First-principles data

formula & space group & system & theory & result \\
\hline
BaGeP$_2$ & I$\bar{4}$2d & temperature: 300 & r2SCAN+rVV10 & c-axis κ$_{lat}$ at room temperature from first-principles Boltzmann transport (r²SCAN) 1.16 W/m-K \\
MgAlSiP3 & C222 & temperature: 300 & r2SCAN & c-axis κ$_{lat}$ at room temperature from first-principles Boltzmann transport (r²SCAN) 33.76 W/m-K \\
Li2HfTiRhIrGeSi & R3m & temperature: 300 & r2SCAN & c-axis κ$_{lat}$ at room temperature from first-principles Boltzmann transport (r²SCAN) 7.43 W/m-K \\
Li2LuYFe2H12 & I-42d & temperature: 300 & r2SCAN & c-axis κ$_{lat}$ at room temperature from first-principles Boltzmann transport (r²SCAN) 3.33 W/m-K \\
MgZn3O4 & Pm-3m & temperature: 300 & r2SCAN & c-axis κ$_{lat}$ at room temperature from first-principles Boltzmann transport (r²SCAN) 13.03 W/m-K \\
Cs$_2$KBi & P6$_3$/mmc & temperature: 300 & r2SCAN+rVV10 & c-axis κ$_{lat}$ at room temperature from first-principles Boltzmann transport (r²SCAN) 0.51 W/m-K \\
Mg$_4$HgCd$_4$S$_9$ & P3m1 & temperature: 300 & r2SCAN & c-axis κ$_{lat}$ at room temperature from first-principles Boltzmann transport (r²SCAN) 1.11 W/m-K \\
ordered Hg$_{0.25}$Cd$_{0.75}$Se & P$\bar{4}$3m & temperature: 300 & r2SCAN+rVV10 & c-axis κ$_{lat}$ at room temperature from first-principles Boltzmann transport (r²SCAN) 1.15 W/m-K \\
Ag2CdGa12Te20 & R3 & temperature: 300 & r2SCAN+rVV10 & c-axis κ$_{lat}$ at room temperature from first-principles Boltzmann transport (r²SCAN) 0.82 W/m-K \\
Tl$_2$Ba$_2$Bi$_2$Mg$_{11}$F$_{34}$ & P$\bar{1}$ & temperature: 300 & r2SCAN & c-axis κ$_{lat}$ at room temperature from first-principles Boltzmann transport (r²SCAN) 1.31 W/m-K \\
YSbO4 & P2/c & temperature: 300 & r2SCAN & c-axis κ$_{lat}$ at room temperature from first-principles Boltzmann transport (r²SCAN) 7.94 W/m-K \\
Cs4Zn7Ga3Sb13 & R3c & temperature: 300 & r2SCAN & c-axis κ$_{lat}$ at room temperature from first-principles Boltzmann transport (r²SCAN) 1.25 W/m-K \\
LaCoTeO$_6$ & P312 & temperature: 300 & r2SCAN & c-axis κ$_{lat}$ at room temperature from first-principles Boltzmann transport (r²SCAN) 7.97 W/m-K \\
ZnBe$_2$Te$_3$ & P3m1 & temperature: 300 & r2SCAN+rVV10 & c-axis κ$_{lat}$ at room temperature from first-principles Boltzmann transport (r²SCAN) 17.36 W/m-K \\
K$_3$V$_5$O$_{14}$ & P$\bar{1}$ & temperature: 300 & r2SCAN+rVV10 & c-axis κ$_{lat}$ at room temperature from first-principles Boltzmann transport (r²SCAN) 0.79 W/m-K \\
GaAl$_2$N$_3$ & I$\bar{4}$m2 & temperature: 300 & r2SCAN & c-axis κ$_{lat}$ at room temperature from first-principles Boltzmann transport (r²SCAN) 82.00 W/m-K \\
ordered BeSe$_{0.8}$S$_{0.2}$ & I$\bar{4}$m2 & temperature: 300 & r2SCAN+rVV10 & c-axis κ$_{lat}$ at room temperature from first-principles Boltzmann transport (r²SCAN) 39.62 W/m-K; κ$_L$ enhancement of the isotopically pure crystal over natural abundance at room temperature in r2SCAN with van der Waals interactions 55.5 % \\
Cu2In2Te3I2 & C2 & temperature: 300 & r2SCAN+rVV10 & c-axis κ$_{lat}$ at room temperature from first-principles Boltzmann transport (r²SCAN) 2.05 W/m-K \\
ThPdSn & F$\bar{4}$3m & temperature: 300 & r2SCAN & c-axis κ$_{lat}$ at room temperature from first-principles Boltzmann transport (r²SCAN) 4.82 W/m-K \\
ZnGaGeN$_3$ & C222$_1$ & temperature: 300 & r2SCAN & c-axis κ$_{lat}$ at room temperature from first-principles Boltzmann transport (r²SCAN) 76.59 W/m-K \\
Ca$_3$N$_2$ & C2/m & temperature: 300 & r2SCAN & c-axis κ$_{lat}$ at room temperature from first-principles Boltzmann transport (r²SCAN) 2.37 W/m-K \\
CaAs$_2$O$_6$ & P6$_3$/mcm & temperature: 300 & r2SCAN & c-axis κ$_{lat}$ at room temperature from first-principles Boltzmann transport (r²SCAN) 8.33 W/m-K \\
ordered Ga$_{0.75}$Al$_{1.25}$O$_3$ & P1 & temperature: 300 & r2SCAN & c-axis κ$_{lat}$ at room temperature from first-principles Boltzmann transport (r²SCAN) 21.37 W/m-K \\
CuAu3Ga2Al2Te8 & P-4 & temperature: 300 & r2SCAN & c-axis κ$_{lat}$ at room temperature from first-principles Boltzmann transport (r²SCAN) 0.30 W/m-K \\